Calculated properties

Crystal; Symmetry; Functional; Shear modulus G [GPa]; Elastic modulus [GPa]
triclinic Ba8 Gd1 Na1 O32 Sr6; P1; r2SCAN; 33; 87
Sc4Ti3ReN8; R-3m; r2SCAN; 181; 442
CaMnO2; R-3m; r2SCAN; 61; 159
orthorhombic Cs2 Hf1 S4 Zn1; Fddd; r2SCAN+rVV10; 8; 22
orthorhombic Ho1 Ni5 Si3; Pnma; r2SCAN; 75; 197
rhombohedral Cu7 Se4; R3̄m; r2SCAN; 6; 17
monoclinic B1 Li1 O5 Te1; P2₁/c; r2SCAN; 87; 215
orthorhombic Pt2 Si3; Pnma; r2SCAN; 82; 210
HgCd3In8Se16; P-42m; r2SCAN+rVV10; 17; 44
cubic Ti1 W3; Fm3̄m; r2SCAN; 89; 239
monoclinic Cl6 Ge2 H4 N1 Tl1; Pc; r2SCAN+rVV10; 4; 11
Ba5Nb16O23F2; I4/mmm; r2SCAN; 92; 234
monoclinic Se5 Sn2 Sr3; C2; r2SCAN+rVV10; 25; 62
cubic N1 Sc1 Zr3; Pm3̄m; r2SCAN; 64; 164
Y3Zr2Sn2Bi; Cmcm; r2SCAN; 49; 123
tetragonal Mo1 Si4 Ti4; P4₁2₁2; r2SCAN; 111; 274